Computed values

formula	symmetry	theory	result
Sc4CuC2Sb	P-6m2	r2SCAN	magnetisation μ_0M 0.069 T; DOS spin polarization at E_F 14 %
Cs6PbCl8	R-3	r²SCAN+rVV10	heat of formation -2.14 eV per atom